According to rev-vdW-DF2, Ru(hfac)2(CO)2 adsorbed on Ru(0001) precovered with 15.7 Zn per nm² (1.59 nm² cell, hfac: hexafluoroacetylacetonate) (remark: this method missed its lab check on clean surfaces) has an adsorption energy ΔE_ads (exothermic negative) of -0.45 eV. At the BEEF-vdW on rev-vdW-DF2 geometries level, an ordered monolayer of the carboxylic acid C19H38O2 (R-COOH → RCOO* + H*, R = octadecyl, H* on a surface anion) on bare (0001) surface of α-Al₂O₃ (Γ = 2.56 molecules nm⁻², 1/cell) (remark: this kind of calculation missed its lab check; such changes were mostly too negative) shows a work function change upon coating (vacuum level shift, no band bending) of -0.89 eV. According to r2SCAN+rVV10 on r2SCAN geometries, one impact of a neutral 15 eV Ar atom on Cl/Si(100) at a coverage of 10.2 atoms/nm² (starting from the clean p(2×2) buckled-dimer surface) (θin = 0°, aimed 0.1 Å from the topmost atom, here Cl, along a line 0.10 Å from Cl 1.0 Å above the top and 1.68 Å from Si in the top level, surface at 0 K) (remark: not checked against measurements; one trajectory, not a mean) has an energy of the relaxed post-impact slab and all outgoing species at rest, relative to the initial slab plus the isolated projectile of 3.64 eV. At the r²SCAN level, Ca on Hf's site next to S on O's site in monoclinic HfO2 in P21/c (charge +2, on the O site with 3 Hf at 2.04 to 2.14 Å) shows a q_Bader(O) for one atom 3.9 Å from the defect center of -1.26 e, a partial charge q from Bader analysis of one O atom 4.0 Å away from the defect center, the lower in signed value of 2 types there of -1.33 e, a q_Bader(O) for one atom 4.0 Å from the defect center (higher of 2 distinct values at this distance) of -1.26 e, a q_Bader(O) for one atom 4.7 Å from the defect center of -1.34 e and a q_Bader(O) for one atom 5.8 Å from the defect center of -1.32 e. At the harmonic transition-state theory on r2SCAN+rVV10//rev-vdW-DF2 level, RuCl₂(CO)₃* → RuCl(CO)₃* + Cl* on Ru/Si-terminated CsCl-type RuSi(110) with 14.4 Si/nm² preadsorbed (cell cross-section 0.97 nm^2) (remark: the same calculation in rev-vdW-DF2 missed its lab check on clean surfaces' barriers; the surface itself rearranges; may be too fast, as any rise to the separated fragments isn't counted) shows a base-10 logarithm of the forward reaction rate constant in s⁻¹ at 200 °C of 5.9, a base-10 logarithm of the forward reaction rate constant in s⁻¹ at 300 °C of 7.1, a base-10 logarithm of the forward reaction rate constant in s⁻¹ at 400 °C of 8.0 and a log10 of the reactive uptake coefficient per gas-surface collision at T = 300 °C of 0.0. At the r2SCAN ΔSCF level, a substitutional scandium impurity at the silicon site in sinoite (disilicon dinitride oxide) (charge -1, atom: Si with 1 O at 1.59 Å and 3 N at 1.73 Å, 3.2 Å from the defect) (remark: such values missed their lab check; the frozen core may make Si's shifts 10 to 20% too large) shows a Si 2p core-level shift relative to the perfect crystal of -1.13 eV, an initial-state component of the silicon 2p XPS chemical shift, referenced to the defect-free host of -1.08 eV and a core-hole screening component of the silicon 2p XPS chemical shift vs. the defect-free crystal of -0.05 eV. According to DD-r2SCAN, Sb on Sn's site in rutile SnO2 in P42/mnm (in its lowest form at each charge) (remark: not checked against measurements) has a relaxation volume in charge state +1 with the Fermi level at the valence band maximum of -2.9 Å^3, a relaxation volume ΔV_rel of the +1 charge state, Fermi energy at the conduction band edge of 5.7 Å^3, a strain derivative of the defect formation energy, dE_f/dε, for biaxial tension in the (001) plane, q = +1, EF at the VBM of 52 meV/% and a formation energy strain slope, uniaxial tension ∥ [100], q = +1, EF − E_VBM = 0 of 10 meV/%. According to r2SCAN+rVV10, the band of the O-H stretch of weakly hydrogen-bonded OH bonded to Si (the lower in wavenumber of 2 such; 4 modes per cell) at the reacting site before the step O-H* + RuCpEt(CO)2 → O-Ru(C5H5)(CO)2* + C2H6 on hydroxylated α-cristobalite SiO₂(101) (single silanols, 4.9 OH/nm²) (supercell cross-section 1.6 nm²) (remark: not checked against measurements) has an out-of-plane IR intensity per cell of 71 km/mol. According to r2SCAN+rVV10//rev-vdW-DF2, the COH* → CO* + H* step on a θ-CuAl₂(101) slab with mixed Al/Cu termination (remark: not checked against measurements) has a reaction energy for separately adsorbed reactants and products of -0.86 eV. At the PBEsol level, a substitutional chlorine impurity at the antimony site in aluminium antimonide (neutral charge state, relaxed off-site Cl, interstitial-vacancy-like configuration) shows an interatomic distance from Cl to each of its 2 nearest Al among the neighbours of Cl and of its original site of 2.40 Å and an interatomic distance between Cl and the 3rd through 4th nearest of the aluminum atoms neighboring it or its unrelaxed position of 3.16 Å. At the r2SCAN+rVV10 level, the reaction N-H* + TiI4 → N-TiI3* + HI (first ligand exchange) on TiN(111) capped by a complete NH layer occupying the next N layer's sites (periodic surface cell, 0.93 nm²) (remark: this method missed its lab check on barriers; a higher saddle may lie on the way; crowded by its periodic images; no saddle was found; the path ends above the lowest product, and the step's own rise may be far lower) shows an overall barrier height, largest energy difference between any state and a later, higher one, counting desorption of 1.10 eV. At the HSE06 level, Clᵢ migration in gallium(III) antimonide (path: the lowest for long-range travel, charge -1) (remark: a rival form or path lies close; not checked against measurements) shows a ΔVm (> 0 if the migration barrier rises under compression) of 0.3 Å^3, a biaxial strain sensitivity of the activation energy for migration, (001) plane, tension positive of -1 meV/%, a smallest signed change in migration barrier per unit tensile strain over all orientations, uniaxial stress along [110] of -51 meV/% and an upper limit over orientations of the slope of hopping barrier versus tensile strain, uniaxial loading along [110] of 50 meV/%. At the HSE06 (relaxed in HSE06) level, interstitial oxygen in amorphous indium gallium oxide (In:Ga = 2:1) (remark: a learned potential made the glass; not checked against measurements; it may sooner change its charge at some sites; a lower hop is often missed) shows a standard deviation over sites of the lowest single-hop barrier (charge -2, the spare oxide ion moves on) of 0.29 eV. At the PBEsol on rescaled r2SCAN geometries level, an isolated [100] nanowire with a diameter of 1.02 nm, made of hafnium(III) nitride in Fm3̄m (32 atoms/cell, cell formula Hf₁₆N₁₆, 300 K, I ∥ wire axis) (remark: not checked against measurements) shows a ballistic conductance at E − EF = -0.2 eV of 9.00 G₀, a ballistic conductance at E − EF = -0.1 eV of 9.08 G₀, a ballistic conductance at E − EF = +0.1 eV of 11.1 G₀ and a ballistic conductance at E − EF = +0.2 eV of 12.2 G₀. At the RPBE level, a single Cu adatom on the Ta(110) surface alloy with 25 at.% Ge in the outermost layer (remark: not checked against measurements; the adatom is metastable, as it's lower once it enters or rearranges the surface; the clean slab's structure differs between functionals; the added element's arrangement is assumed) shows a minimum activation energy for surface diffusion by hopping of 0.366 eV. At the r2SCAN+rVV10 level, the reaction NH2(g) + H* → NH3(g) (abstraction by a radical) at a surface N atom on GaN(0001̄):H (three out of four top-layer atoms carry H, 1.05 nm² simulation cell) (remark: not checked against measurements) shows an adsorption energy before reaction (negative if bound) of -0.46 eV, a reaction energy after desorption of the gaseous product, relative to the separated reactants of -0.09 eV, a reaction energy ΔE, separated reactants → adsorbed products (before desorption) of -0.55 eV and an energy cost of desorbing the gaseous product from the surface of 0.46 eV. According to HSE06, a vacancy on the gallium sublattice next to a substitutional titanium impurity at the gallium site in monoclinic gallium sesquioxide (ground-state structure at each charge state q) (remark: the spin is unsure; the supercell may bias an open shell's anisotropy; not checked against measurements) has a strain derivative of the defect formation energy, dE_f/dε, for biaxial tension in the (001) plane, q = +1, EF at the VBM of 63 meV/% and a formation energy strain slope, uniaxial tension ∥ [100], q = +1, EF − E_VBM = 0 of -25 meV/%. According to r²SCAN, a substitutional magnesium impurity at the silicon site next to a substitutional boron impurity at the carbon site in 4H-carborundum (quasi-cubic (k) C and Si sites, total magnetic moment 0 μ_B for q = -1 and 1 μ_B for q = -2, metastable configuration for q = -1) (remark: such barriers missed their lab check, and real ones can be far lower) has a height of the crossing point above the initial-state minimum in the configuration coordinate diagram, electron capture at q = -1 of 0.43 eV, a Marcus activation energy for electron capture by the defect in charge state -1 of 0.50 eV, a classical barrier to hole trapping by the defect in charge state -2, from configuration-coordinate curves of 1.38 eV and a Marcus-theory energy barrier to hole capture, initial charge -2 of 0.75 eV. According to r²SCAN, a substitutional fluorine impurity at the oxygen site next to a substitutional aluminum impurity at the magnesium site in magnesium monoxide (charge 0, atom: F with 5 Mg at 1.81 to 2.36 Å, part of the defect) has a F Bader charge q (ground state) of -0.99 e. According to r²SCAN, an In atom (neighbours O at 2.08, 2.10, 2.11, 2.21 and 2.22 Å; nearest metal In at 3.31 Å; 2.68 Å from the defect) at interstitial H (charge +1; as a hydroxyl; nearest metals In at 2.7 Å, In at 2.7 Å, In at 2.7 Å, In at 3.2 Å and In at 3.8 Å) in amorphous In₂O₃ (a-In₂O₃) (remark: not checked against measurements; a learned potential made the glass; the structure isn't a minimum in HSE06; without the cell's charged background, about 0.2 eV higher per unit of positive charge; with the core hole its sign may differ) has an initial-state ΔBE(In 1s) vs. the In mean in the defect-free film of 0.36 eV and an initial-state chemical shift of the In 1s XPS binding energy from the same atom's defect-free value of 0.52 eV. According to r2SCAN+rVV10 on rev-vdW-DF2 geometries, an ordered monolayer of the carboxylic acid C12H24O3 (R-COOH → RCOO* + ½ H2, R = 11-hydroxyundecyl) on bare Co(0001) (4.76 molecules per nm², 1 per cell) (remark: not checked against measurements) has a grafting energy per molecule from the vapour onto the ungrafted surface (favourable when negative) of -2.05 eV and a substrate work function before coating of 5.12 eV. According to PBEsol on HSE06 geometries, P on In's site next to a vacancy of In in zinc-blende InP in F-43m (charge 0, spin 1/2, about Cs symmetry) (remark: a lower, rearranged state exists) has a total indium spin population of 0.07 electrons and a total phosphorus spin population of 0.93 electrons. At the harmonic transition-state theory on r2SCAN+rVV10//rev-vdW-DF2 level, the reaction AlH3Cl* → AlH2Cl* + H* on Al/Ru-terminated RuAl(110) (remark: the same calculation in rev-vdW-DF2 missed its lab check on barriers; the slab's lower magnetic state isn't used) shows a lg(k_rev/s⁻¹) at 300 °C, site-normalised, unit coverages of 2.7. At the LAK on r2SCAN geometries level, an O atom (bonded to 2 In and 2 Ga; 3.21 Å from the defect) at an O vacancy holding one H (charge +1; as H on metal; the missing O was bonded to 4 In; nearest metals In at 2.1 Å, In at 2.3 Å, In at 2.5 Å, In at 2.6 Å and Ga at 3.3 Å) in a-In–Ga–Zn–O with cation ratio In:Ga:Zn = 4:1:1 (remark: such values missed their lab check; a learned potential made the glass) shows an oxygen-17 quadrupolar coupling C_Q of 4.23 MHz.